First-principles data

crystal  functional  remark  ΔE_form (ref. SiH4(g) and H2(g)) [eV]
SiH3 adsorbed on Ru(10-15)  optB88-vdW//rev-vdW-DF2  the same calculation in rev-vdW-DF2 missed its lab check; some starts fell apart, so it may be short-lived  -2.26